Simulation summary

Formula  Symmetry  System  Functional  E_hull of the Li-filled phase (that phase excluded from the hull) [meV/atom]
iron(III) arsenate (FeAsO₄)  No. 74  element: Li  the filling of voids (r2SCAN+U), in part estimated by learned potentials  57